Calculated properties

MgHgSn2As4 in I-4, #82
functional: r2SCAN+rVV10
surface energy of the lowest termination of the easiest face: 0.62 J/m²